Computed values

Calculations on the gas-phase reaction Li(dmp) → Li + dmp (dmp: 3-dimethylaminopropyl) with PBE0-D3(BJ) yield a reactant Li-C distance to the leaving group of 1.990 angstrom, a reactant Li-N distance to the leaving group of 2.013 angstrom, a total Mayer-Wiberg bond order to the leaving ligand of 0.45, a net charge on the dissociating ligand in the undissociated reactant from Bader analysis of -0.88 e and a D_e to unrelaxed fragments of 278 kJ/mol.